DFT results

formula, symmetry, method, relative energy vs. the Pmm2 polymorph [meV per atom]
ordered PbZr₀.₅Ti₀.₅O₃, R3m, SevenNet-l3i5+D3(BJ) (machine-learned potential), -1.78
FeCo, Cmmm, MACE-MPA-0 (machine-learned potential), -1.67